{"formula": "NaSrLaBr6", "sg": "P3, No. 143", "xc": "DFT (r2SCAN)", "density [g/cm³]": 4.57, "energy above competing phases [meV/atom]": 5, "cohesive energy [eV/atom]": 3.87}
{"formula": "epsilon-Cu3Sb", "sg": "Pmmn", "xc": "DFT (r2SCAN)", "density [g/cm³]": 8.90, "energy above competing phases [meV/atom]": 101, "cohesive energy [eV/atom]": 3.46, "states at Fermi level [per eV per atom]": 0.25}
{"formula": "magnesium bromide (MgBr2)", "sg": "I-42d, No. 122", "xc": "r²SCAN+rVV10", "density [g/cm³]": 3.25, "cohesive energy [eV/atom]": 3.20, "measured": "MgBr2 (P-3m1): density = 3720 kg/m³ (298 K), cohesive energy = 3.12 eV per atom (heats of formation)"}
{"formula": "Li2Pd3Cu", "sg": "P-3m1, No. 164", "xc": "DFT (r2SCAN)", "density [g/cm³]": 8.06, "energy above competing phases [meV/atom]": 49, "cohesive energy [eV/atom]": 3.51, "states at Fermi level [per eV per atom]": 0.36}
{"formula": "BaNiH3", "sg": "Pm-3m", "xc": "DFT (r2SCAN)", "density [g/cm³]": 5.87, "cohesive energy [eV/atom]": 3.10, "states at Fermi level [per eV per atom]": 0.228}
{"formula": "CaAuSi", "sg": "P63/mmc", "xc": "DFT (r2SCAN)", "density [g/cm³]": 6.69, "energy above competing phases [meV/atom]": 38, "cohesive energy [eV/atom]": 4.10, "states at Fermi level [per eV per atom]": 0.44}
{"formula": "skutterudite ThOs4P12", "xc": "DFT (r2SCAN)", "density [g/cm³]": 8.52, "energy above competing phases [meV/atom]": -29, "cohesive energy [eV/atom]": 5.38}
{"formula": "ZnBe3Te4", "sg": "P-43m", "xc": "DFT (r2SCAN)", "density [g/cm³]": 5.19, "energy above competing phases [meV/atom]": 17, "cohesive energy [eV/atom]": 3.22}